Calculated properties

## NbSe2 in P6_3/mmc, No. 194, two-dimensional crystal, N = 2 layers
LDA results
cleavage energy: 0.36 J/m2

## 6R-PbI2 in R-3m, No. 166, two-dimensional crystal, N = 2 layers
LDA results
cleavage energy: 0.12 J/m2

## TiPI in P3m1, No. 156, two-dimensional crystal, 1 ML
LDA results
cleavage energy: 0.34 J/m2

## AlCl3 in C2/m, No. 12, two-dimensional crystal, N = 2 layers
r2SCAN+D4 results
cleavage energy: 0.16 J/m2

## TaSe2 in P6_3/mmc, No. 194, two-dimensional crystal, N = 3 layers
r2SCAN+D3(BJ)-ATM+SOC results
remark: doubtful: it includes the strain energy of another functional's geometry
cleavage energy: 0.31 J/m2

## Sb4SSe2Te3 in Cm, sheet, 2 layers
PBE+D3(BJ) results
cleavage energy: 0.47 J/m2

## GaS in R-3m, sheet, 2 layers
rev-vdW-DF2 results
cleavage energy: 0.27 J/m2

## 1T-Sc2CCl2, two-dimensional crystal, N = 2 layers
LDA results
cleavage energy: 0.11 J/m2